Calculated properties

Formula, Space group, Case, Method, Remark, Result
gaseous ReF6, -, name: rhenium hexafluoride, binary-encounter-Bethe (BEB) theory on G0W0 levels//ωB97X-D3(BJ), not checked against measurements, maximum total electron-impact ionization cross section 11.1 Å²; peak position of the electron-impact ionization cross section 118 eV
bixbyite Y2O3, -, "Fe substitutional on Y, charge -2, spin 3/2, on the Y site with 6 O at a mean 2.28 Å, about C1 symmetry, nucleus: Fe with 3 O at 1.96 to 2.14 Å, part of the defect and with the most spin", DD-PBE0 on HSE06 geometries, "transition-metal guests' couplings missed their lab check; the orbital term is left out, and may be large", A_iso(⁵⁷Fe) -37.1 MHz; anisotropic ⁵⁷Fe hyperfine coupling constant b (A∥ = a + 2b) 6.68 MHz
a-GaZnO (Ga:Zn = 2:1), -, "Ga atom (with a share of the trapped electrons; neighbours O at 1.87, 1.90 and 1.96 Å; nearest metal Zn at 2.71 Å; 2.79 Å from the defect) at interstitial H (charge -1; as a hydroxyl; nearest metals Zn at 2.3 Å, Ga at 2.4 Å, Ga at 2.5 Å, Ga at 2.7 Å and Ga at 2.8 Å)", r2SCAN, a learned potential made the glass; metals trap two of the electrons; includes a lasting rearrangement of the glass, number of s electrons gained within the atom's sphere on introducing the defect 0.13
TiSi2, "Fddd, No. 70", "vanadium hopping between interstitial positions, axes a < b < c", PBEsol on r2SCAN geometries, not checked against measurements, "E_m (3D) 0.64 eV; solution energy at the highest saddle point, relative to bulk V 3.38 eV"